PBEsol on HSE06 geometries predicts that S on Si's site in diamond cubic Si [Fd-3m] (charge +1, spin 1/2, about C3v symmetry) has a net spin on all the S atoms of 0.05 electrons and a net spin on all the Si atoms of 0.95 electrons.